First-principles data

1. nitrogen vacancy near the interface of (1-100)-oriented GaN with Si3N4, 5.2 Å from interface 2 in a-Si3N4, coordinated by 3 Si: TASK (remark: one site in one model; its rebonding leaves an atom further out short of a bond; the same calculation in HSE06 missed its lab check) transition level above valence band of GaN (+3/+1) 2.20 eV
2. an N vacancy near the interface of SiO2 on GaN(1-100), 0.5 Å into the GaN from interface 1: TASK (remark: one site in one model; the defect moves or rebonds away from this site; includes a wider rearrangement of the stack; the same calculation in HSE06 missed its lab check) transition level above valence band of GaN (+3/+1) 1.29 eV